Relaxed structures from a DFT study of these cases:
- interstitial B in MoSi2 (I4/mmm)
- a neutral Mo vacancy in MoSi2 (I4/mmm)
- B trapped at a vacancy of Mo in MoSi2 (I4/mmm)
- a neutral Si vacancy in MoSi2 (I4/mmm)
- B trapped at a vacancy of Si in MoSi2 (I4/mmm)
- B migration by the interstitial mechanism in MoSi2 (I4/mmm)

They can include metastable forms, forms that only their symmetry keeps from distorting, and reference structures, such as a clean host or a free molecule. Many lattices were held, and may come from another functional. Learned potentials proposed many of the starting structures, and made any amorphous part.

A supercell (1 B, 64 Mo and 127 Si atoms), relaxed in r2SCAN:
192
Lattice="12.8122 0 -7.8202 0 -12.8122 -7.8202 -12.8122 0 -7.8202" pbc="T T T"
Si 0.001 -9.611 -20.841
Mo -1.602 -11.211 -19.55
Mo 1.601 -11.211 -19.549
Mo 4.804 -11.211 -19.549
Si -3.206 -9.611 -18.261
Si 0 -9.61 -18.261
Si 3.202 -9.61 -18.261
Si 0.001 -6.404 -18.261
Si -8.068 -11.271 -16.965
Si -4.814 -11.212 -16.929
Si -1.602 -11.211 -16.928
Si 1.602 -11.212 -16.926
Si 4.803 -11.212 -16.926
Si 8.007 -11.211 -16.927
Si -4.808 -8.01 -16.929
Si -1.602 -8.008 -16.928
Si 1.602 -8.008 -16.927
Si 4.803 -8.008 -16.927
Si -1.599 -4.801 -16.929
Si 1.603 -4.796 -16.929
Mo -6.41 -9.612 -15.642
Mo -3.203 -9.61 -15.64
Mo 0.001 -9.611 -15.638
Mo 3.202 -9.61 -15.637
Mo 6.404 -9.611 -15.638
Mo 9.608 -9.61 -15.64
Mo -3.204 -6.406 -15.64
Mo 0.001 -6.406 -15.64
Mo 3.202 -6.406 -15.64
Mo 6.404 -6.406 -15.64
Mo 0.003 -3.2 -15.642
Si -11.211 -11.211 -14.361
Si -8.009 -11.211 -14.361
Si -4.81 -11.212 -14.354
Si 11.215 -11.212 -14.354
Si -8.01 -8.012 -14.354
Si -4.81 -8.012 -14.354
Si -1.6 -8.009 -14.35
Si 8.005 -8.009 -14.35
Si -4.807 -4.803 -14.35
Si -1.597 -4.799 -14.354
Si 1.602 -4.8 -14.354
Si 4.802 -4.8 -14.354
Si -1.598 -1.6 -14.354
Si 1.601 -1.601 -14.361
Si -1.601 -11.212 -14.35
Si 1.608 -11.218 -14.342
Si 4.796 -11.218 -14.342
Si 8.005 -11.212 -14.35
Si 1.602 -8.009 -14.35
Si 4.803 -8.009 -14.35
Si -9.61 -9.613 -13.02
Si -6.409 -9.611 -13.021
Si -3.203 -9.61 -13.018
Si 0.008 -9.618 -13.014
Si 3.202 -9.616 -13.012
Si 6.397 -9.618 -13.014
Si 9.608 -9.61 -13.018
Si -9.61 -6.406 -13.019
Si -6.407 -6.406 -13.019
Si -3.204 -6.406 -13.019
Si 0 -6.406 -13.018
Si 3.202 -6.406 -13.019
Si 6.405 -6.406 -13.019
Si 9.608 -6.406 -13.019
Si -6.416 -3.194 -13.014
Si -3.204 -3.202 -13.018
Si 0.001 -3.201 -13.021
Si 3.202 -3.199 -13.021
Si 6.403 -3.201 -13.021
Si -3.204 0 -13.019
Si 0.003 0 -13.021
Si 3.202 0 -13.027
Mo -4.805 -11.211 -11.73
Mo -1.6 -11.212 -11.73
Mo 1.616 -11.225 -11.717
Mo 4.789 -11.225 -11.717
Mo 8.005 -11.212 -11.73
Mo -11.211 -8.008 -11.73
Mo -8.009 -8.008 -11.73
Mo -4.806 -8.008 -11.73
Mo -1.6 -8.009 -11.729
Mo 1.602 -8.009 -11.73
Mo 4.803 -8.009 -11.73
Mo 8.005 -8.009 -11.729
Mo 11.211 -8.008 -11.73
Mo -8.009 -4.803 -11.73
Mo -4.807 -4.803 -11.729
Mo -1.602 -4.804 -11.73
Mo 1.601 -4.804 -11.73
Mo 4.804 -4.804 -11.73
Mo 8.007 -4.804 -11.73
Mo -4.807 -1.6 -11.73
Mo -1.602 -1.601 -11.73
Mo 1.601 -1.601 -11.729
Mo 4.804 -1.601 -11.729
Si -6.408 -9.61 -10.441
Si -3.202 -9.611 -10.441
Si 0.011 -9.621 -10.437
Si 3.202 -9.617 -10.439
Si 6.393 -9.621 -10.437
Si -9.61 -6.404 -10.44
Si -6.409 -6.404 -10.441
Si -3.204 -6.406 -10.441
Si 0.001 -6.408 -10.441
Si 3.202 -6.408 -10.44
Si 6.404 -6.408 -10.441
Si 9.608 -6.406 -10.441
Si -9.61 -3.194 -10.44
Si -6.419 -3.191 -10.437
Si -3.206 -3.201 -10.441
Si 0 -3.202 -10.441
Si 3.202 -3.202 -10.441
Si 6.405 -3.202 -10.441
Si 9.611 -3.201 -10.441
Si -6.415 0 -10.439
Si -3.205 0 -10.44
Si 0.001 0 -10.441
Si 3.202 0 -10.441
Si 6.404 0 -10.441
Si 1.661 -11.271 -9.145
Si -1.593 -11.212 -9.109
Si -4.806 -8.008 -9.107
Si -1.599 -8.01 -9.109
Si 1.603 -8.016 -9.109
Si 4.802 -8.016 -9.109
Si -8.01 -4.796 -9.109
Si -4.808 -4.801 -9.109
Si -1.602 -4.804 -9.107
Si 1.602 -4.804 -9.107
Si 4.803 -4.804 -9.107
Si 8.006 -4.804 -9.107
Si -4.814 -1.6 -9.109
Si -1.602 -1.601 -9.107
Si 1.602 -1.6 -9.106
Si 4.803 -1.6 -9.106
Si 8.007 -1.601 -9.107
Si 11.219 -1.6 -9.109
Si -11.151 -1.541 -9.145
Si -8.068 -1.541 -9.145
Mo 0.003 -9.612 -7.822
Mo 3.202 -9.612 -7.822
Mo -3.204 -6.406 -7.82
Mo 0.001 -6.406 -7.82
Mo 3.202 -6.406 -7.819
Mo 6.404 -6.406 -7.82
Mo -9.61 -3.2 -7.822
Mo -6.41 -3.2 -7.822
Mo -3.203 -3.202 -7.82
Mo 0.001 -3.201 -7.818
Mo 3.202 -3.202 -7.817
Mo 6.404 -3.201 -7.818
Mo 9.608 -3.202 -7.82
Mo -9.61 0 -7.812
Mo -6.41 0 -7.822
Mo -3.204 0 -7.819
Mo 0 0 -7.817
Mo 3.202 0 -7.82
Mo 6.404 0 -7.817
Mo 9.609 0 -7.819
Si -1.597 -8.012 -6.534
Si 1.602 -8.012 -6.534
Si -4.81 -4.799 -6.534
Si -1.6 -4.803 -6.53
Si 1.602 -4.803 -6.529
Si 4.803 -4.803 -6.529
Si -8.009 -1.601 -6.541
Si -4.81 -1.6 -6.534
Si -1.601 -1.6 -6.529
Si 1.608 -1.594 -6.522
Si 4.797 -1.594 -6.522
Si 8.005 -1.6 -6.529
Si 0 -6.406 -5.198
Si -3.203 -3.202 -5.198
Si 0.008 -3.194 -5.194
Si 3.202 -3.196 -5.192
Si -6.411 0 -5.2
Si -3.204 0 -5.198
Si 0.007 0 -5.192
Si 6.398 0 -5.192
Si 3.203 0 -5.141
Mo -1.6 -4.803 -3.909
Mo 1.602 -4.803 -3.91
Mo -4.805 -1.601 -3.909
Mo -1.6 -1.6 -3.91
Mo 1.616 -1.587 -3.896
Mo 4.789 -1.587 -3.897
B 3.202 0.001 -2.765
Si 0.011 -3.191 -2.617
Si -3.202 0 -2.62
Si 0.008 0 -2.619
Mo 0.003 0 -0.002
